Formula	Symmetry	Case	Method	Remark	Result
an extra Al atom in amorphous MgSiO3	-	charge +1, Fermi level at mid-gap, mean over cells' lowest sites	DD-PBE0 on r²SCAN geometries	not checked against measurements; a learned potential made the glass	solution energy relative to an isolated Al atom -4.79 eV
added Al atom in a-ZnSnO3	-	net charge +3, Fermi energy at midgap, cell average over ground-state sites	PBEsol on r²SCAN geometries	not checked against measurements; a learned potential made the glass	heat of solution relative to bulk Al -6.50 eV; solution energy relative to an isolated Al atom -10.31 eV
amorphous TiO2	-	one Ne atom, at one cell's lowest site, centred 2.43 Å from the nearest atom of the undisturbed glass, closest contact Ne to O 2.56 Å	rev-vdW-DF2 on r²SCAN+rVV10 geometries	not checked against measurements; a learned potential made the glass	binding energy of the dissolved species in the host (free gas as zero, negative if bound) 0.31 eV
added Li atom in a-Al2O3	-	net charge +1, Fermi energy at midgap, cell average over ground-state sites	r²SCAN+rVV10 on r²SCAN geometries	not checked against measurements; a learned potential made the glass	heat of solution relative to bulk Li -2.22 eV; solution energy relative to an isolated Li atom -3.84 eV
W2C	P-31m	Cu on C's site, the lowest of the inequivalent sites, rich limits set by the pure elements or spontaneous vacancies, ignoring other compounds	optB86b-vdW on r²SCAN geometries	not checked against measurements	heat of solution of bulk copper at the W-rich limit 3.30 eV; heat of solution of bulk copper at the C-rich limit 3.46 eV
ditantalum nitride (Ta2N)	P-31m, No. 162	W atom occupying a Ta lattice site, element-rich limits at μi = μi(pure element) or where a vacancy formation energy reaches zero, other compounds neglected	optB86b-vdW on r²SCAN geometries	not checked against measurements	heat of solution of bulk tungsten at the Ta-rich limit 1.27 eV; heat of solution of bulk tungsten at the N-rich limit -0.28 eV
dititanium nitride (Ti2N)	P42/mnm, No. 136	Pt atom occupying a Ti lattice site	PBEsol on r²SCAN geometries	not checked against measurements	solution energy of Pt relative to bulk Pt and bulk Ti 2.84 eV
titanium trialuminide (TiAl3)	I4/mmm, No. 139	La atom occupying an Al lattice site, energetically preferred site among the inequivalent ones	DFT-r2SCAN	not checked against measurements	solution energy of La relative to bulk La and bulk Al 2.54 eV